According to r2SCAN, trigonal AlB$_{2}$P$_{3}$ (P3m1, #156) has a lowest zone-center optical phonon frequency (negative if imaginary) of 123.2 cm-1. At the rVV10 level, tetragonal SrSnC (P4/nmm, #129) (constrained to the SrSnN lattice) shows a N(E) within ~0.2 eV of E$_{F}$ of 0.376 states/eV per atom. According to LAK, Pb2Si5C (Cmm2) has a N(E) within ~0.2 eV of E$_{F}$ of 0.277 states/eV per atom. According to PBEsol, cubic NaAg$_{3}$HfS$_{4}$ (P-43m, #215) ([001], [110] shear strain component = +1.12%) has an ε$_{s}$ of 7.1. According to r2SCAN, SrTiSb (I4/mmm) has a V/N of 27.7 Å³/atom. At the HSE06 level, rhombohedral Ca$_{2}$Co$_{3}$Au (R-3m, #166) shows a net magnetization of 0.73 Bohr magnetons per atom. At the LDA level, cubic Hf$_{3}$ZrN (Pm-3m, #221) shows a N(E) within ~0.2 eV of E$_{F}$ of 0.781 states/eV per atom, a Hill shear modulus of 90.66 GPa, a Hill Young's modulus E$_{H}$ of 230.4 GPa, a C$_{11}$ of 267.2 GPa, a C$_{12}$ of 117.5 GPa and a C$_{44}$ of 103.0 GPa. According to PBEsol, tetragonal ordered Cs$_{0.5}$Li$_{0.5}$I (P4/nmm, #129) (+3% uniaxial strain parallel to [001]) has an ε$_{s}$ of 8.6. According to r2SCAN+rVV10, tetragonal TiNbAl$_{6}$ (P4/mmm, #123) has a V/N of 15.6 Å³/atom. At the PBE0-1/3 level, SnZnTe2 (P3m1) shows a computed band gap of 1.44 eV. According to HSE06, orthorhombic ordered CdS$_{0.25}$Se$_{0.5}$Te$_{0.25}$ (Cmmm, #65) has a V/N of 23.5 Å³/atom. According to PBEsol, monoclinic SrGa$_{4}$O$_{7}$ (C2/c, #15) (+1.6% uniaxial strain parallel to [001]) has a lowest zone-center optical phonon frequency (negative if imaginary) of 72.69 cm-1.